rutile VO2 [P42/mnm], (001) surface, 4.3 Å film
functional: PBE
work function: 4.93 eV
measured: VO2 (P21/c): work function = 4.81 eV

B1 sodium iodide
functional: PBEsol
theoretical widest gap near the Fermi level: 3.586 eV
theoretical gap between filled and empty levels: 3.586 eV
measured: band gap = 5.89 eV

Sc₄In₂AlN₇ [R3m], neutral indium-site vacancy (site 2 of 2), 42-atom supercell
functional: PBE
remark: doubtful: the moment doesn't fit the electron count, so bands are partly filled on this k-mesh
net spin moment of the cell: 1.355 μB
largest spin moment on one atom: 0.212 μB

Sn₂SeTe [R3̄m], (112̄0)-oriented surface, film 4.3 angstroms in thickness
functional: HSEsol
electron affinity: 3.56 eV

beta-antimony(III) oxide, (001)-oriented surface, film 8.1 angstroms in thickness
functional: PBE
ionization potential: 5.38 eV

WMoSe₃Te [P3m1]
functional: HSE06@PBE
theoretical widest gap near the Fermi level: 1.224 eV
theoretical gap between filled and empty levels: 1.224 eV

Ba₃ZrTi₂O₉ [Cmm2], substitutional nitrogen impurity at the oxygen site (next to 2 Ti), 1/18 substitution
functional: PBEsol
lattice constant a: 5.706 Å
lattice constant b: 17.09 Å
lattice constant c: 4.188 Å
mean distance from the doped site to its 2 nearest neighbours: 2.030 Å
change in volume per atom: 0.840 %

GeBi₂Se₂Te₂ [R3m]
functional: rev-vdW-DF2
remark: doubtful: the gap is so narrow that the bands may be inverted
hole mass (harmonic mean over directions): 0.116 m_e

Li2CuO2 [Immm]
functional: r2SCAN
theoretical gap between filled and empty levels: 0.857 eV

GaAlAsSb [R3m], neutral arsenic on the gallium site, biaxially strained by +0.8% in the (0001) plane (ordered-cell indices), supercell of 28 atoms
functional: PBE0
remark: doubtful
net spin moment of the cell: 0.000 μB

TaW₃ [Fm3̄m]
functional: PBEsol
volume: 16.1 Å³ per atom

B2 MgAu [Pm-3m], Pd substituting for Au, 1 in 16
functional: PBE
remark: doubtful
substitution energy: -0.31 eV